First-principles data

Hf2Ti2NbN5 (hafnium titanium niobium nitride) (R3m) by DFT (r2SCAN) => length of lattice vector a 3.114 Å, length of lattice vector c 37.96 Å
zirconium titanate(100) surface (Pmma), 3.9 Å film by DFT (PBE) => VBM depth below vacuum 7.2 eV
CoRuSi4 (P4/mmm) by MACE-MPA-0 (machine-learned potential) => atomic volume 14 A^3/atom
CaH2O2 (P-3m1), ultrathin sheet, 2 layers by r2SCAN+D3(BJ) => VBM depth below vacuum 5.2 eV
tetragonal BaFe2As2 (I4/mmm), (101) surface, 7.6 Å film by DFT (PBE) (remark: doubtful) => average nearest-neighbor distance 2.494 Å, film thickness (nucleus to nucleus) 5.726 Å, minimum atomic pair distance r_min 2.256 Å
Ga4Te3Se (P3m1), neutral Ga antisite on the Te site (GaTe) (site 1 of 3), under +2.25% of biaxial strain in the (0001) plane, 32-atom cell by PBE+D4 (remark: doubtful: the moment doesn't fit the electron count, so bands are partly filled on this k-mesh) => net μ_spin per cell 0.772 μB, maximum local spin moment 0.279 μB
Ge3Si3N8 (R3), C replacing N (CN) (next to 3 Si), 1 in 16 by DFT (PBEsol) => length of lattice vector a 9.465 Å, length of lattice vector c 5.717 Å, average distance from the dopant site to its 3 nearest neighbors 1.865 Å, relative variation of the volume per atom 1.157 %
Sb4Se3Te3(010) surface (C2/m), 8.3 Å film by DFT-LDA => conduction band minimum below the vacuum level 4.3 eV
WMoS3Se (Pm) by PBE+D3(BJ) => length of lattice vector a 5.507 Å, b 3.182 Å, length of lattice vector c 12.29 Å, density 7.012 g/cc, average nearest-neighbor distance 2.422 Å, β (conventional cell) 90.04 deg
Bi4O4Cl3Br (Amm2), sheet, 2 layers by PBE+D3(BJ) => cleaving energy 0.4 J/m²
LiAgBiNbO6 (R3) by HSE06@PBE => theoretical electronic band gap 1.2 eV
Ti2HfCN2 (P3m1), W replacing Hf (WHf), 1 in 4 by revTPSS => average DOS within approximately ±0.4 eV of the Fermi level 0.365 states/eV per atom